First-principles data

crystal; symmetry; method; remark; enthalpy of mixing ΔH_mix from the P4/mmm end members Sc3RuPt2 and Zr3RuPt2 [meV/atom]
Zr3Sc3Ru2Pt4; I4/mmm; SG4; doubtful; -9.935